Computed values

Formula	Symmetry	Functional	Density [g/cm³]	Energy above competing phases [meV/atom]	Cohesive energy [eV/atom]	States at Fermi level [per eV per atom]
LaNi4Cd	F-43m	r2SCAN	8.93	32	4.15	0.46